| Compound | Symmetry | System | Functional | Remark | Result |
|---|---|---|---|---|---|
| trigonal lithium metaniobate | - | silver interstitial | r2SCAN | the spin is unsure; a lower state may be missing; the guest may have taken a host atom's site | unpaired-electron count n_unp at a net charge of +5 0.0; unpaired-electron count n_unp at a net charge of +4 1; unpaired-electron count n_unp at a net charge of +2 1; unpaired-electron count n_unp at a net charge of +1 0.0; μ_Ag in the PAW sphere at defect charge state q = +4 0.30 Bohr magnetons; μ_Ag in the PAW sphere at defect charge state q = +2 0.45 Bohr magnetons |
| a-InGaZnO (In:Ga:Zn = 10:1:1) | - | In atom (bonded to 5 O at 2.11 to 2.33 Å), melt-quench model no. 6, without defects | HSE06 on r2SCAN geometries | such values missed their lab check, which had only other elements; a learned potential made the glass; the sign means little, as η is near 1 | C_Q (e²qQ/h) of ¹¹⁵In 185 MHz |
| amorphous Si2N2O with 1.7 NH2, 3.4 OH and 3.4 NH per nm² | - | etch step (*NH)2(*O)Si(OH) + HF(g) + H2O(g) → (*NH)(*O)SiF(OH) + *NH2 + H2O(g) (HF breaking the Si-N back bond, with H2O as the proton's relay), at the Si that starts bonded to O at 1.62, O at 1.66, N at 1.70 and N at 1.73 Å, whose 1.73 Å bond breaks, 1.18 nm² cell | r2SCAN+rVV10 | this method missed its lab check on barriers; a higher saddle may lie on the way; its edge-sharing tetrahedra may be unusually reactive; one patch of a glass that a learned potential made; one site of one small amorphous model; the surface is metastable, as it has a lower form | Ea (from the adsorbed state) 1.27 eV |
| a shorted capacitor of polar (Pca21) HfO2 (111) between Ru(0001) electrodes | - | 6 cation planes thick, hcp Ru strained to fit the film, abrupt single-domain model, polarization counted from cubic fluorite, with 1/2 O added for each outermost cation at its top interface, polarized away from the top interface | RPBE on r2SCAN+rVV10 geometries | not checked against measurements | n-type Schottky barrier shift at the top interface with respect to the stoichiometric case 0.52 eV |
| reaction AlH(iPr-amd)* → AlH* + iPr-amd* on Al/Cu-terminated η2-CuAl(001) (axes b < c < a) | - | iPr-amd: N,N'-diisopropylacetamidinate | harmonic transition-state theory on r2SCAN+rVV10//rev-vdW-DF2 | the same calculation in rev-vdW-DF2 missed its lab check on barriers; the barrier may be far too high, as the path may not begin at the reactant's lowest pose | log10 kf(200 °C) in s⁻¹ 2.4; log10 kf(300 °C) in s⁻¹ 4.5; log10 kf(400 °C) in s⁻¹ 6.0; log10 of the reverse rate constant in s⁻¹ at 300 °C, per site at unit coverages 4.5 |
| a bilayer of GaSe-type Ga2SSe (S-Ga-Ga-Se from the bottom) sliding from AbbA BaaB to AbbA CbbC stacking | - | sites lettered from the bottom, anions in capitals | LDA | not checked against measurements | peak interlayer shear stress (out of AbbA BaaB stacking) 279 MPa |
| a bilayer of BiTeI (Te-Bi-I from the bottom) in AbC CaB stacking | - | sites lettered from the bottom, anions in capitals | HSE06-D3(BJ) on r2SCAN+rVV10 geometries | not checked against measurements | potential step ΔV (upper minus lower vacuum) -858.1 mV |
| loss of CO from Fe(C4H6)(CO) to give Fe(C4H6) in the gas phase | - | ligand: butadiene | CCSD(T)//ωB97X-D3(BJ) | not checked against measurements; some of this molecule's thresholds have a large triples correction | energy required to break the bond at T = 0 K 1.78 eV |
| SrO-terminated tetragonal SrTiO3 (001), originally clean, after adsorbing 5.0 HF per square nanometre | - | surface unit cell of 1.21 nm² | r2SCAN+rVV10 | a rebuilt layer, which a real surface needn't reach | ⟨q_Bader⟩ before modification, surface O sites taking up 1 added H -1.39 e; average Bader charge on surface O atoms with 1 added H, after surface modification -1.38 e; mean length of the intact back bonds to Sr, Ti before the modification (surface O bonded to 1 H of the added atoms) 2.505 Å; mean length of the intact back bonds to Sr, Ti after the modification (surface O bonded to 1 H of the added atoms) 2.530 Å |
| amorphous HfO2 with 6.7 OH groups/nm² | - | C atom (in a molecule with no bond to the surface; bonded to H and 2 C; one of 2 alike) of intact adsorbed pyrrole, adsorbate coverage of 0.84 per nm² | r2SCAN+rVV10 | one small patch, and a learned potential made the glass | length of the C–H bond 1.08 Å; shortest C–C bond 1.37 Å; longest C–C bond 1.42 Å; Δz above the uppermost heavy atom of the adsorbate-free surface -0.9 Å |
| aluminium nitride (AlN) | - | titanium dopant on an aluminum site, charge -1, spin 1, about C3v symmetry, nucleus: Ti with 4 N at 2.07 to 2.22 Å, part of the defect and with the most spin | PBEsol on HSE06 geometries | - | net unpaired spin inside the atomic Voronoi polyhedron 1.421 electrons |
| W substituting for Si at the Σ5 (310)[001] symmetric tilt grain boundary in fluorite NiSi2 | - | most stable site, one solute atom per 0.92 nm² | r2SCAN | - | closest W-Si separation at the solute atom 2.45 Å; closest W-Ni separation at the solute atom 2.68 Å; Bader partial charge of the W impurity atom 0.41 e; volume of the Voronoi polyhedron around the W solute 13.0 Å3 |
| cubic trinickel silicide (Ni3Si) | Pm-3m, No. 221 | manganese interstitial | r2SCAN | not checked against measurements; it pushes an atom of Ni off its site | heat of solution of Mn from bulk manganese 3.59 eV |
| hexagonal zirconium boride (ZrB2) | P6/mmm, No. 191 | lanthanum diffusion via vacancies, substitutional on the Zr site, paired with V_Zr | optB86b-vdW on r2SCAN geometries | not checked against measurements; may not be converged with the cell's size | solute–vacancy binding energy (positive = attractive) 0.01 eV |
| CH3 on the CH3O-modified NbSi2(10-12) slab (silicon termination, initial CH3O surface density 7.8 per nm²) | - | 1.53 nm² surface supercell | rev-vdW-DF2 | the surface itself rearranges; the layer rearranges into a higher form than its reference, and a lower one may exist | Bader net charge Q_ads -0.65 e; work function shift upon adsorption 0.02 eV; highest unscaled harmonic adsorbate frequency ω_max 3098 cm-1 |
| low-cristobalite SiO2(101) (single-silanol coverage: 4.9 nm⁻²) | - | band of the Si-O stretch of O bonded to Hf and Si (mixed with the symmetric Hf-O stretch of O bonded to Hf and Si; the higher in wavenumber of 2 such; one mode per cell) at the reacting site after the step Hf-O-H* + SiH3(NiPr2) → Hf-O-SiH3* + HNiPr2 (earlier: HfCl4 binds at O-H and loses Cl as HCl, then H2O replaces the grafted group's Cl with OH, releasing HCl (three times)), 1.6 nm² supercell | PBEsol | not checked against measurements; the product may have lower forms | IR intensity per cell with the field normal to the surface 0.5 km/mol |
| Si dangling bond (backed by one Ge, one O and one Si) with added H near the interface of SiO2 on Si0.5Ge0.5(001) strained to Si | - | in the Si0.5Ge0.5, 0.7 Å away from interface 2 | HSE06 | one site in one model; shallow levels aren't counted; a lower structure may be missing | stable charge state across the Si0.5Ge0.5 band gap 0.00 e |
| Nb adatom on free-standing 1H-phase MoS2 monolayer with three missing S columns about a single ring | - | - | r2SCAN+rVV10 | not checked against measurements; leaving the opening costs more | penetration barrier through the sheet from the landing site 2.39 eV |
| As on Ga's site near the interface of HfO2 on GaAs(110) | - | 1.1 Å into the GaAs from interface 2, the lower (110) face of GaAs against HfO2, at a site bonded to 3 As + 1 O | TASK | one site in one model; shallow levels aren't counted; includes a wider rearrangement of the stack; the defect moves or rebonds away from this site | stable charge state q at EF = EV (GaAs) 0.00 e; q(EF = E_CBM), GaAs -4 e |
| clean m-ZrO2(-111) | - | Cl atom (bonded to 2 Zr of the surface) of reacted SiH3Cl (split into SiH3 (on O) and Cl (on Zr)), adsorbate coverage of 0.75 per nm² | r2SCAN ΔSCF on r2SCAN+rVV10 geometries | its lab check passed, but had no case like this; other products may be lower | Cl 2p3/2 BE (vs. E_vac of the adsorbate-free surface, one-point calibration to experiment) 203.23 eV |
| production of OAc⁻ plus Y(OAc)2 by dissociative attachment of a free electron to vapor-phase Y(OAc)3 | - | - | r2SCAN-D4//ωB97X-D3(BJ) | not checked against measurements | minimum energy thermochemically required for the reaction at 0 K 2.85 eV |
| reaction Rh(acac)(cod)* → Rh(cyclo[CH2CH2CHCHCH2CHCHCH])(acac)* + H* on Rh(111) precovered with 7.6 O per nm² | - | 1.57 nm² cell, acac: acetylacetonate, cod: 1,5-cyclooctadiene | rev-vdW-DF2 | this method missed its lab check on clean surfaces' barriers; the layer has a lower arrangement that the search missed; the layer rearranges into a higher form than its reference, and a lower one may exist; the search may have missed a lower arrangement of the layer | ETS relative to the gas-phase reactant 0.00 eV; TS energy shift, covered minus clean surface, gas-referenced 1.95 eV |
| NH3-assisted hydrolysis of the Si–N bond in the silicon oxynitride cluster model Si(OSiH3)3-NHSiH3 in aqueous solution | - | associative pathway, 3 additional explicit waters, etchant concentration 1 mol/L | r2SCAN-D4/SMD//B3LYP-D4 | this method missed its lab check | relative Gibbs energy of TS4 (Si-N bond breaking, 25 °C, separated reactants set to zero) 26.7 kJ/mol; Gibbs free energy of the product complex relative to the separated reactants at 25 °C -14.3 kJ/mol |
| ordered Hf0.5Zr0.5O2 | Pc, No. 7 | oxygen–silicon defect pair (O_i–Si_Hf), polar orthorhombic phase, Hf and Zr in alternate (001) planes, charge -1, spin 1/2, about C1 symmetry, nucleus: O with 1 Si at 1.75 Å, 1 O at 1.98 Å and 2 Zr at 2.14 to 2.29 Å, part of the defect and with the most spin | DD-PBE0 on HSE06 geometries | this charge is never the stable one; the sign means little, as η is near 1 | CQ(¹⁷O) -5.56 MHz |